GGA-PBE predicts that ordered Co₃Ge₀.₅Si₀.₅ in P4/mmm, tetragonal has a density of 8.564 g/cm³, a mean distance to the nearest neighbour of 2.471 Å, a lattice constant a of 3.532 Å, a lattice constant c of 7.060 Å and a mean distance from the Co site to its 12 nearest neighbours of 2.497 Å.